Formula, Symmetry, Case, Method, Result
YBaAs(100) surface, #139, 4.5 Å thin film, DFT-PBE, mean distance to the closest neighbouring atom 3.028 Å; distance between the top and bottom atomic planes of the slab 4.445 Å; smallest interatomic separation 2.825 Å
TaNb2C3, Immm, "(010) surface, 8.9 Å film", DFT-PBEsol, mean distance to the closest neighbouring atom 2.125 Å; distance between the top and bottom atomic planes of the slab 6.750 Å; smallest interatomic separation 2.039 Å
AlNb2C MAX phase(11-20) surface, #194, 7.7 Å thin film, DFT-PBEsol, mean distance to the closest neighbouring atom 2.277 Å; distance between the top and bottom atomic planes of the slab 6.152 Å; smallest interatomic separation 2.061 Å
SnPb4SeTe4(11-20) surface, #160, 9.1 Å thin film, DFT-PBE, mean distance to the closest neighbouring atom 2.998 Å; distance between the top and bottom atomic planes of the slab 7.333 Å; smallest interatomic separation 2.766 Å
In2CTe(11-20) surface, #160, 3.9 Å thin film, DFT-PBEsol, mean distance to the closest neighbouring atom 2.284 Å; distance between the top and bottom atomic planes of the slab 2.652 Å; smallest interatomic separation 2.105 Å
Sc2YN3(001) surface, #63, 11.7 Å thin film, DFT (r2SCAN), mean distance to the closest neighbouring atom 2.214 Å; distance between the top and bottom atomic planes of the slab 9.470 Å; smallest interatomic separation 2.142 Å
Pt2SSe3, #12, "2D sheet, 1 ML", PBE+D3(BJ), mean distance to the closest neighbouring atom 2.460 Å; vertical height h between the lowest and highest atoms 7.600 Å; lattice parameter a 3.683 Å; cell length b 6.376 Å
SnMnCu2(001) surface, #63, 4.3 Å thin film, DFT-PBEsol, mean distance to the closest neighbouring atom 2.597 Å; distance between the top and bottom atomic planes of the slab 2.640 Å; smallest interatomic separation 2.543 Å
3R-TaS2, #160, "2D sheet, 2-layer stack", PBE+D3(BJ), mean distance to the closest neighbouring atom 2.470 Å; vertical height h between the lowest and highest atoms 9.127 Å; average spacing between neighboring layers 5.984 Å
Ta2Zr(100) surface, #139, 5.0 Å thin film, DFT-PBEsol, mean distance to the closest neighbouring atom 2.756 Å; distance between the top and bottom atomic planes of the slab 3.353 Å; smallest interatomic separation 2.687 Å
Ta2ZrC3(001) surface, #71, 14.5 Å thin film, DFT-PBE, mean distance to the closest neighbouring atom 2.225 Å; distance between the top and bottom atomic planes of the slab 12.95 Å; smallest interatomic separation 2.118 Å
NbC(10-10) surface, #194, 8.0 Å thin film, DFT-PBEsol, mean distance to the closest neighbouring atom 2.166 Å; distance between the top and bottom atomic planes of the slab 6.616 Å; smallest interatomic separation 2.134 Å
SnZrS2Se2, #6, "2D sheet, 2-layer stack", PBE+D3(BJ), mean distance to the closest neighbouring atom 2.583 Å; vertical height h between the lowest and highest atoms 9.104 Å; average spacing between neighboring layers 5.985 Å
FeNiB2, I-4m2, "(100) surface, 5.9 Å film", DFT-PBE, mean distance to the closest neighbouring atom 1.918 Å; distance between the top and bottom atomic planes of the slab 4.349 Å; smallest interatomic separation 1.746 Å
C40 TaSi2(0001) surface, #181, 6.6 Å thin film, DFT-PBEsol, mean distance to the closest neighbouring atom 2.588 Å; distance between the top and bottom atomic planes of the slab 4.513 Å; smallest interatomic separation 2.539 Å
CoTiSi(100) surface, #62, 12.2 Å thin film, DFT-PBE, mean distance to the closest neighbouring atom 2.352 Å; distance between the top and bottom atomic planes of the slab 12.04 Å; smallest interatomic separation 2.189 Å
CdAl2, -, "(100)-oriented film, approximately 9 Å thick, {110} in cubic notation, with tin replacing the outermost cadmium", DFT-PBE, mean distance to the closest neighbouring atom 2.808 Å; vertical height h between the lowest and highest atoms 7.438 Å; distance from a substituent to the closest unsubstituted atom of the slab 2.986 Å
B2 RuZr(110) surface, #221, 18.3 Å thin film, DFT-PBEsol, mean distance to the closest neighbouring atom 2.753 Å; distance between the top and bottom atomic planes of the slab 16.09 Å; smallest interatomic separation 2.628 Å
NiPd(001) surface, #59, 21.6 Å thin film, DFT-PBE, mean distance to the closest neighbouring atom 2.543 Å; distance between the top and bottom atomic planes of the slab 20.03 Å; smallest interatomic separation 2.507 Å
CuPt-ordered InAlP2, R3m, "(11-20) surface, 4.0 Å film", DFT-PBE, mean distance to the closest neighbouring atom 2.365 Å; distance between the top and bottom atomic planes of the slab 2.658 Å; smallest interatomic separation 2.307 Å
PtZrSi(001) surface, #62, 18.8 Å thin film, DFT-PBEsol, mean distance to the closest neighbouring atom 2.555 Å; distance between the top and bottom atomic planes of the slab 17.50 Å; smallest interatomic separation 2.407 Å
AlMgB4(100) surface, #71, 9.1 Å thin film, DFT (r2SCAN), mean distance to the closest neighbouring atom 1.915 Å; distance between the top and bottom atomic planes of the slab 8.101 Å; smallest interatomic separation 1.597 Å
SnCu2S3(010) surface, #9, 17.2 Å thin film, DFT-PBEsol, mean distance to the closest neighbouring atom 2.287 Å; distance between the top and bottom atomic planes of the slab 15.64 Å; smallest interatomic separation 2.199 Å
AlGaIn2As4(010) surface, #8, 8.4 Å thin film, DFT-PBE, mean distance to the closest neighbouring atom 2.521 Å; distance between the top and bottom atomic planes of the slab 6.997 Å; smallest interatomic separation 2.458 Å